Computed values

compound, system, method, remark, result
amorphous oxide with a metal composition of In:Ga:Zn = 1:2:1, "O atom (bonded to 2 Ga and 1 Zn; 3.29 Å from the defect) at interstitial H (charge +1; as a hydroxyl; nearest metals Ga at 2.4 Å, Ga at 2.4 Å, Zn at 2.4 Å, Ga at 2.7 Å and Zn at 2.9 Å)", LAK on r2SCAN geometries, such values missed their lab check; a learned potential made the glass, ¹⁷O quadrupolar coupling constant C_Q -5.13 MHz
non-crystalline InGaZnO4, "O atom (bonded to 1 In and 2 Zn; 3.06 Å from the defect) at an O vacancy (charge 0; the missing O was bonded to 3 In and 1 Ga; nearest metals In at 1.5 Å, In at 2.1 Å, Ga at 2.5 Å, In at 2.8 Å and Ga at 3.5 Å)", LAK on r2SCAN geometries, such values missed their lab check; a learned potential made the glass, ¹⁷O quadrupolar coupling constant C_Q -2.74 MHz
amorphous oxide with a metal composition of In:Ga:Zn = 3:1:2, "O atom (bonded to 3 In and 1 Zn; 3.03 Å from the defect) at an O vacancy holding one H (charge +1; as H on metal; the missing O was bonded to 2 In and 1 Ga; nearest metals In at 2.0 Å, In at 2.4 Å, Ga at 2.4 Å, Ga at 3.2 Å and Zn at 3.5 Å)", LAK on r2SCAN geometries, such values missed their lab check; a learned potential made the glass, ¹⁷O quadrupolar coupling constant C_Q -2.51 MHz
amorphous In-Ga-Zn oxide (In:Ga:Zn = 3:1:1), "O atom (bonded to 3 In and 1 Zn at 2.09 to 2.23 Å), defect-free, quenched sample 4", LAK on r2SCAN geometries, such values missed their lab check; a learned potential made the glass, ¹⁷O quadrupolar coupling constant C_Q 3.57 MHz
amorphous In-Ga-Zn oxide (In:Ga:Zn = 1:4:1), "O atom (bonded to 1 In and 2 Ga at 1.82 to 2.14 Å), defect-free, quenched sample 1", r²SCAN, such values missed their lab check; a learned potential made the glass, ¹⁷O quadrupolar coupling constant C_Q 5.58 MHz; η (EFG) 0.47
amorphous oxide with a metal composition of In:Ga:Zn = 4:1:1, "O atom (bonded to 1 In and 2 Ga; 3.46 Å from the defect) at an O vacancy (charge +2; the missing O was bonded to 3 In and 1 Zn; nearest metals In at 2.3 Å, In at 2.4 Å, In at 2.4 Å, Zn at 2.7 Å and Ga at 3.6 Å)", r²SCAN, such values missed their lab check; a learned potential made the glass; includes a lasting rearrangement of the glass, ¹⁷O quadrupolar coupling constant C_Q 5.16 MHz; η (EFG) 0.58
amorphous In-Ga-Zn oxide (In:Ga:Zn = 4:2:3), "O atom (bonded to 2 In and 2 Zn; 3.63 Å from the defect) at interstitial H (charge -1; as a hydroxyl; nearest metals Zn at 2.4 Å, In at 2.6 Å, In at 2.6 Å, In at 3.0 Å and In at 3.0 Å)", HSE06 on r2SCAN geometries, "such values missed their lab check; a learned potential made the glass; it may ionize in a larger cell; metals trap two of the electrons, and in HSE06 such forms are almost never as stable as charge +1; includes a lasting rearrangement of the glass; the sign means little, as η is near 1", ¹⁷O quadrupolar coupling constant C_Q 1.81 MHz
amorphous oxide with a metal composition of In:Ga:Zn = 1:1:4, "O atom (bonded to 1 In and 3 Zn; 2.85 Å from the defect) at interstitial H (charge -1; as H on metal; nearest metals Zn at 1.6 Å, Zn at 1.8 Å, In at 2.9 Å, Zn at 3.0 Å and In at 3.3 Å)", LAK on r2SCAN geometries, such values missed their lab check; a learned potential made the glass; usually not the lowest form at this charge, ¹⁷O quadrupolar coupling constant C_Q -1.64 MHz
non-crystalline Ga2O3, "O atom (bonded to 3 Ga at 1.88 to 1.97 Å), defect-free, quenched sample 1", LAK on r2SCAN geometries, such values missed their lab check; a learned potential made the glass, ¹⁷O quadrupolar coupling constant C_Q 3.42 MHz
amorphous oxide with a metal composition of In:Ga:Zn = 1:3:2, "O atom (bonded to 1 In and 2 Ga; 1.54 Å from the defect) at interstitial H (charge +1; as a hydroxyl; nearest metals Zn at 2.5 Å, In at 2.5 Å, Ga at 2.5 Å, Zn at 2.6 Å and In at 2.7 Å)", r²SCAN, such values missed their lab check; a learned potential made the glass, ¹⁷O quadrupolar coupling constant C_Q 3.47 MHz; η (EFG) 0.52
amorphous oxide with a metal composition of In:Ga:Zn = 5:1:6, "O atom (bonded to 1 Ga and 3 Zn; 3.86 Å from the defect) at interstitial H (charge +1; as a hydroxyl; nearest metals Zn at 2.5 Å, In at 2.5 Å, Ga at 2.6 Å, Zn at 2.7 Å and Zn at 3.0 Å)", r²SCAN, such values missed their lab check; a learned potential made the glass; includes a lasting rearrangement of the glass, ¹⁷O quadrupolar coupling constant C_Q -2.72 MHz; η (EFG) 0.28
amorphous oxide with a metal composition of In:Ga:Zn = 2:1:2, "O atom (bonded to 1 In, 2 Ga and 1 Zn; to 1 In and 2 Ga without the defect; 2.48 Å from the defect) at interstitial H (charge -1; as H on metal; nearest metals Ga at 1.6 Å, Ga at 2.1 Å, Zn at 2.9 Å, Ga at 3.2 Å and Ga at 3.2 Å)", HSE06 on r2SCAN geometries, such values missed their lab check; a learned potential made the glass; usually not the lowest form at this charge, ¹⁷O quadrupolar coupling constant C_Q 4.92 MHz
amorphous oxide of In and Ga in the atomic ratio 3:1, "O atom (bonded to 2 In and 1 Ga; 3.58 Å from the defect) at interstitial H (charge +1; as a hydroxyl; nearest metals In at 2.6 Å, In at 2.7 Å, In at 2.8 Å, In at 2.9 Å and In at 3.0 Å)", LAK on r2SCAN geometries, such values missed their lab check; a learned potential made the glass; includes a lasting rearrangement of the glass, ¹⁷O quadrupolar coupling constant C_Q 4.31 MHz
amorphous oxide with a metal composition of In:Ga:Zn = 1:3:6, "O atom (bonded to 2 Ga and 2 Zn; 3.65 Å from the defect) at interstitial H (charge -1; as H on metal; nearest metals Zn at 1.6 Å, Ga at 2.4 Å, Zn at 2.8 Å, Zn at 2.9 Å and Zn at 3.0 Å)", LAK on r2SCAN geometries, such values missed their lab check; a learned potential made the glass; usually not the lowest form at this charge, ¹⁷O quadrupolar coupling constant C_Q 4.08 MHz
amorphous oxide of Ga and Zn in the atomic ratio 5:1, "O atom (bonded to 3 Ga; 3.36 Å from the defect) at interstitial H (charge +1; as a hydroxyl; nearest metals Ga at 2.4 Å, Ga at 2.6 Å, Ga at 2.6 Å, Ga at 2.8 Å and Ga at 3.4 Å)", HSE06 on r2SCAN geometries, such values missed their lab check; a learned potential made the glass; includes a lasting rearrangement of the glass, ¹⁷O quadrupolar coupling constant C_Q 5.06 MHz
amorphous oxide with a metal composition of In:Ga:Zn = 2:2:1, "O atom (bonded to 1 In, 1 Ga and 2 Zn; 2.63 Å from the defect) at interstitial H (charge -1; as H on metal; nearest metals In at 1.9 Å, In at 2.0 Å, In at 2.2 Å, Zn at 2.9 Å and Ga at 3.2 Å)", HSE06 on r2SCAN geometries, such values missed their lab check; a learned potential made the glass; usually not the lowest form at this charge, ¹⁷O quadrupolar coupling constant C_Q -3.05 MHz